Calculated properties

At the HSE06 hybrid DFT level, a (0001)-oriented surface of D024 ZrPt₃ in P6₃/mmc, #194 (thickness t = 11.5 Å) (remark: doubtful: it includes the strain energy of another functional's geometry) shows a γ_surf of 2.06 J m⁻².

According to r2SCAN+rVV10, a (110)-oriented surface of Fe1 Mn1 Ta2 in Fm3̄m, #225 (thickness t = 6.4 Å) has a WF of 4.76 eV.

At the DFT (PBEsol) level, Sn2 Ti1 V5 in P4̄m2, #115 shows a DOS near EF (about ±0.4 eV) of 1.366 states/eV per atom.

At the HSE06 hybrid DFT level, Co1 Fe3 in I4/mmm, #139 shows a maximum local spin moment of 3.078 μ_B.

At the DFT (PBEsol) level, Al1 Li2 Rh1 in F4̄3m, #216 (remark: doubtful) shows an extinction coefficient κ (λ = 589 nm) of 3.779.

According to DFT (PBEsol), a neutral Ti vacancy in Ta2WTiC4 in Cmmm (32-atom cell) has a DOS near EF (about ±0.4 eV) of 0.328 states/eV per atom.

At the DFT (PBEsol) level, the P_S defect (next to 1 Mg and 3 Mn) in Cr1 Mg2 Mn3 S8 in R3̄m, #166 (site fraction 1/16) shows a DOS near EF (about ±0.4 eV) of 0.581 states/eV per atom, an electron spin polarization in an energy window around EF of -65.05 %, a M_tot per cell of 19.37 μ_B and a maximum local spin moment of 2.646 μ_B.

According to HSE06 hybrid DFT, the As_Al defect (site 3 of 3) in Al6 Fe1 in Cmcm, #63 (site fraction 1/24) has a substitution energy of 1.11 eV.

According to DFT-LDA, a (001)-oriented surface of Ni4 P2 Zr1 in P4₂/mnm, #136 (thickness t = 3.5 Å) (remark: doubtful: it includes the strain energy of another functional's geometry) has a γ_surf of 2.39 J m⁻².

According to r2SCAN+D3(BJ), a sheet of In2Ga4Te3Se3 in Cm (2 layers) has a cleavage energy of 0.27 J m⁻².

At the HSE06+D3(BJ) level, the Bi_S defect in 1T-NbS₂ (site fraction 1/18) (remark: doubtful: it includes the strain energy of another functional's geometry) shows a substitution energy of 1.85 eV.

According to DFT-LDA, the Si_Sb defect (site 3 of 3) in Al1 As4 Ga6 Sb3 in Cm, #8 (site fraction 1/9) has a calculated energy gap between occupied and unoccupied states of 0.000 eV.

At the DFT-LDA level, a (100)-oriented surface of Si2 Ti1 Zr2 in P4/mbm, #127 (thickness t = 6.8 Å) shows a WF of 3.73 eV.

According to DFT-LDA, the (100) surface of Tl2ZnSiTe4 in I-42m (4.2 Å film) (remark: doubtful: it includes the strain energy of another functional's geometry) has a γ_surf of 0.32 J m⁻².

At the HSE06 hybrid DFT level, K2 Nb1 O6 Ta1 in Imm2, #44 (remark: doubtful) shows a mh* (harmonic average over directions) of 1.421 m_0.

At the AM05 level, the Mo_Ga defect in L12 Fe₃Ga in Pm3̄m, #221 (site fraction 1/8) (remark: doubtful) shows a DOS near EF (about ±0.4 eV) of 0.766 states/eV per atom, an electron spin polarization in an energy window around EF of -42.15 %, a M_tot per cell of 52.74 μ_B and a maximum local spin moment of 2.317 μ_B.

At the r2SCAN+SOC level, a (101)-oriented surface of Sn1 V8 in I4/mmm, #139 (thickness t = 5.8 Å) shows a calculated VBM–CBM gap of 0.00 eV.

At the optB86b-vdW level, D03 Cu₃Al shows a DOS near EF (about ±0.4 eV) of 0.266 states/eV per atom.

According to HSEsol, the W_Sc defect (next to 8 Sc and 4 Y) in Sc3 Y2 in I4/mmm, #139 (site fraction 1/15) has a DOS near EF (about ±0.4 eV) of 1.242 states/eV per atom.

According to HSE06 hybrid DFT, an isolated sheet of rhombohedral CrCl₃ (1-layer-thick film) has an E_vac − E_VBM of 8.50 eV.

According to r2SCAN meta-GGA, O4 Pt1 Tc1 in P2₁/c, #14 has a DOS near EF (about ±0.4 eV) of 0.465 states/eV per atom.

According to r2SCAN meta-GGA, a (101)-oriented surface of Hf1 Mo4 Ta5 in P4/mmm, #123 (thickness t = 9.5 Å) has a mean nearest-neighbor separation of 2.682 Å, a slab thickness d between the centres of the outermost atoms of 8.621 Å and a separation of the closest pair of atoms of 2.527 Å.

At the r2SCAN+D3(BJ) level, the Rh_Pt defect in Pt1 S1 Se1 in R3̄m, #166 (site fraction 1/8) shows a calculated energy gap between occupied and unoccupied states of 0.000 eV.

According to r2SCAN+D4, a (010)-oriented surface of Bi1 La1 O2 Se1 in P2₁/m, #11 (thickness t = 8.1 Å) has an E_vac − E_VBM of 4.28 eV.

At the r2SCAN meta-GGA level, the Vac_Sc[0] defect in Sc1 Zn2 Zr1 in P4/mmm, #123 (simulation box of 32 atoms) shows a mean outward relaxation of the nearest neighbours around the defect of -0.074 Å and a maximum host-atom displacement of 0.081 Å.

According to v2-sregTM, a (100) slab of Mn1 Ta2 W1 (film thickness ~9 Å, {110}-oriented with respect to the parent cubic axes) has a DOS near EF (about ±0.2 eV) of 0.805 states/eV per atom.

At the SevenNet-l3i5 (machine-learned potential) level, C3 N2 Zr6 in C2/m, #12 shows a lowest zone-center optical phonon frequency (negative if imaginary) of 146.9 cm-1.

According to DFT (PBEsol), Ga6 La1 Ni4 in P6̄m2, #187 has a heat of formation of -0.51 eV/atom.

At the HSE06 hybrid DFT level, the (100) surface of Hg2SnSiAs4 in I-4 (6.0 Å film) shows an E_vac − E_VBM of 5.31 eV.

According to DFT (PBEsol), a (112̄0)-oriented surface of Ge2 La1 Ni2 Ti1 in P3̄m1, #164 (thickness t = 4.1 Å) has a WF of 3.92 eV.

At the HSE06 hybrid DFT level, a (010)-oriented surface of Au1 Sn1 in Pnma, #62 (thickness t = 10.7 Å) (remark: doubtful: it includes the strain energy of another functional's geometry) shows a γ_surf of 0.61 J m⁻².

At the rMS-RPBEl level, the Ta_Ca defect in Ca1 La2 Mg1 in P4/mmm, #123 (site fraction 1/8) (remark: doubtful: it includes the strain energy of another functional's geometry) shows a substitution energy of 2.47 eV.